* ordered In0.4Al0.6P0.4As0.6 (R3m, #160), under 2 GPa: DFT (PBEsol) conduction-band effective mass 0.35 m₀
* NiCu (P-3m1): SevenNet-l3i5 (machine-learned potential) average volume per atom 11.3 Å³/atom